Calculated properties

Q: What does PBEsol+SOC give for CoPt3Ni2 (space group C2/m, #12)?
A: The density of electronic states g(E) within roughly 0.2 eV on either side of the Fermi level is 1.367 states/eV per atom, the largest atomic spin magnetic moment is 1.834 μ_B and the maximum absolute local orbital moment is 0.077 μ_B.

Q: What does v2-sregTM give for Ti2InAl (space group P4/mmm, #123)?
A: The density of electronic states g(E) within roughly 0.2 eV on either side of the Fermi level is 0.815 states/eV per atom and the mean Fermi velocity ⟨v_F⟩ is 3.139 10⁵ m/s.

Task: estimate the rev-vdW-DF2 result for the (0001) facet of RhAl3 (space group P6_3/mmc, #194) (3.9 Å film).
Answer: density of electronic states g(E) within roughly 0.2 eV on either side of the Fermi level 1.534 states/eV per atom

Q: What does PBEsol give for Ru2CoAg (space group P3m1)?
A: The density of electronic states g(E) within roughly 0.2 eV on either side of the Fermi level is 0.880 states/eV per atom, the mean Fermi velocity ⟨v_F⟩ is 3.833 10⁵ m/s, the spin polarisation of the electronic states near the Fermi level is -1.01 %, the shear modulus (VRH average) is 97.62 GPa, the Young's modulus (Voigt–Reuss–Hill average) is 255.6 GPa and the elastic tensor component C11 is 424.8 GPa.

Task: estimate the rev-vdW-DF2 result for the (001) facet of YAl (space group Cmcm, #63) (11.0 Å film).
Answer: density of electronic states g(E) within roughly 0.2 eV on either side of the Fermi level 0.835 states/eV per atom

Q: What does r2SCAN give for Zr2Cu (space group I4/mmm)?
A: The density of electronic states g(E) within roughly 0.2 eV on either side of the Fermi level is 0.563 states/eV per atom and the mean Fermi velocity ⟨v_F⟩ is 4.065 10⁵ m/s.

Q: What does BEEF-vdW give for the (010) facet of Nb11Mo (space group Cmmm, #65) (20.8 Å film)?
A: The density of electronic states g(E) within roughly 0.2 eV on either side of the Fermi level is 1.383 states/eV per atom.

Q: What does r2SCAN+rVV10 give for Ba4Au3 (space group R-3m, #166)?
A: The density of electronic states g(E) within roughly 0.2 eV on either side of the Fermi level is 0.774 states/eV per atom.

Task: estimate the r2SCAN result for PdNi5 (space group P-6m2).
Answer: density of electronic states g(E) within roughly 0.2 eV on either side of the Fermi level 1.350 states/eV per atom, spin polarisation of the electronic states near the Fermi level -76.53 % and largest atomic spin magnetic moment 0.857 μ_B

Task: estimate the r2SCAN+SOC result for a sheet of Mo2ReSSe5 (space group Cm) (2 layers).
Answer: density of electronic states g(E) within roughly 0.2 eV on either side of the Fermi level 0.566 states/eV per atom

Q: What does PBEsol give for the (001) facet of La3Ru2Cu4 (space group C2/m, #12) (8.0 Å film)?
A: The density of electronic states g(E) within roughly 0.2 eV on either side of the Fermi level is 0.460 states/eV per atom.

Task: estimate the r2SCAN+SOC result for ZrAuGa (space group P6_3mc, #186).
Answer: density of electronic states g(E) within roughly 0.2 eV on either side of the Fermi level 0.284 states/eV per atom

Q: What does LDA give for the (110) surface of Hf8C2N3 (space group C2/m) (11.0 Å film)?
A: The density of electronic states g(E) within roughly 0.2 eV on either side of the Fermi level is 0.628 states/eV per atom.

Task: estimate the HSE06 result for the (010) surface of ZrPt4Pd (space group Cmcm) (17.8 Å film).
Answer: density of electronic states g(E) within roughly 0.2 eV on either side of the Fermi level 0.494 states/eV per atom

Task: estimate the rev-vdW-DF2 result for Y2GaTe (space group R-3m, #166).
Answer: density of electronic states g(E) within roughly 0.2 eV on either side of the Fermi level 0.413 states/eV per atom and mean Fermi velocity ⟨v_F⟩ 5.179 10⁵ m/s

Q: What does r2SCAN give for the (101) surface of Zr2TiGa2 (space group P4/mbm) (8.3 Å film)?
A: The density of electronic states g(E) within roughly 0.2 eV on either side of the Fermi level is 0.653 states/eV per atom, the spin polarisation of the electronic states near the Fermi level is 4.24 % and the largest atomic spin magnetic moment is 1.375 μ_B.